{"formula": "clean (110) surface of RuAl", "case": "surface Al atom (bonded to 6 Ru and 3 Al, and to Cl of the adsorbate; level with the adsorbate-free surface's top heavy atom; one of 2 alike) beside reacted SiMe2Cl2 (split into C2H6Si (on Ru) and 2 × Cl (on Al and Ru)), coverage 1.00 per nm²", "xc": "PBEsol ΔSCF on r2SCAN+rVV10 geometries", "remark": "its lab check passed, but had no case like this; its calibration, in a metal, may not carry over; other products may be lower", "Al 2p3/2 core-level binding energy relative to EF (calibrated against one experimental peak) [eV]": 72.27}
{"formula": "bare a-Al2O3", "case": "surface Al atom (bonded to 3 O, and to Cl of the adsorbate; 0.1 Å below the adsorbate-free surface's top heavy atom) beside reacted HCl (split into Cl (on Al) and H (on O)), coverage 0.90 per nm²", "xc": "HSE06 ΔSCF on r2SCAN+rVV10 geometries", "remark": "its lab check passed, but had no case like this; one small patch, and a learned potential made the glass; its calibration, in a metal, may not carry over; other products may be lower", "Al 2p3/2 binding energy (referenced to the vacuum level of the adsorbate-free surface, calibrated to one measured line) [eV]": 79.90}
{"formula": "OH-terminated 4H-SiC(0001) (one OH per surface Si atom)", "case": "Al atom (bonded to 3 C, and to O of the surface) of intact adsorbed AlEt3, coverage 1.02 per nm²", "xc": "r2SCAN ΔSCF on r2SCAN+rVV10 geometries", "remark": "its lab check passed, but had no case like this; an idealized termination; its calibration, in a metal, may not carry over", "Al 2p3/2 binding energy (referenced to the vacuum level of the adsorbate-free surface, calibrated to one measured line) [eV]": 76.96}
{"formula": "gaseous isopropoxodimethylaluminium dimer ([AlMe2(OiPr)]2)", "case": "Al atom (bonded to 2 O and 2 C; one of 2 alike), isolated molecule", "xc": "RPBE ΔSCF on r2SCAN+rVV10 geometries", "remark": "its lab check passed, but lacked some of these elements; its calibration, in a metal, may not carry over", "Al 2p3/2 CEBE (vs. vacuum, calibrated to one measured line) [eV]": 78.76}
{"formula": "clean (10-10) surface of AlN", "case": "surface Al atom (bonded to 3 N, and to O of the adsorbate; 0.1 Å above the adsorbate-free surface's top heavy atom; one of 2 alike) beside reacted acetylacetone (enol) (split into C5H7O2 (on Al and N) and H (on N)), coverage 1.08 per nm²", "xc": "HSE06 ΔSCF on r2SCAN+rVV10 geometries", "remark": "its lab check passed, but had no case like this; its calibration, in a metal, may not carry over; other products may be lower", "Al 2p3/2 binding energy (referenced to the vacuum level of the adsorbate-free surface, calibrated to one measured line) [eV]": 77.91}
{"formula": "α-cristobalite SiO2(101) with 4.9 single silanols per nm²", "case": "Al atom (in C4H9AlO; bonded to O and C, and to 2 O of the surface) of the adsorbed product of the step O-AlMe(OiPr)* + H → O-Al(OiPr)(CH2)* + H2 (earlier: AlMe2(OiPr) monomer binds at O-H and loses Me as CH4), coverage 0.61 per nm²", "xc": "r2SCAN ΔSCF on r2SCAN+rVV10 geometries", "remark": "its lab check passed, but had no case like this; its calibration, in a metal, may not carry over; the product may have lower forms", "Al 2p3/2 binding energy (referenced to the vacuum level of the adsorbate-free surface, calibrated to one measured line) [eV]": 79.58}
{"formula": "pristine Al(111)", "case": "surface Al atom (bonded to 9 Al, and to Mo of the adsorbate; 0.1 Å below the adsorbate-free surface's top heavy atom) beside the adsorbed product of the step MoO2Cl2 → MoO2Cl* + Cl*, coverage 0.91 per nm²", "xc": "RPBE ΔSCF on r2SCAN+rVV10 geometries", "remark": "its lab check passed, but had no case like this; not fully relaxed in its magnetic state; the product may have lower forms", "Al 2p3/2 core-level binding energy relative to EF (calibrated against one experimental peak) [eV]": 72.37, "Al 2p3/2 binding energy shift relative to the substrate peak [eV]": -0.27}
{"formula": "pristine Mo(110)", "case": "Al atom (in C2H6Al; bonded to 2 C, and to 3 Mo of the surface) of reacted AlMe2Cl (split into C2H6Al (on Mo) and Cl (on Mo)), coverage 0.89 per nm²", "xc": "r2SCAN ΔSCF on r2SCAN+rVV10 geometries", "remark": "its lab check passed, but had no case like this; its calibration, in a metal, may not carry over; other products may be lower", "Al 2p3/2 core-level binding energy relative to EF (calibrated against one experimental peak) [eV]": 72.17}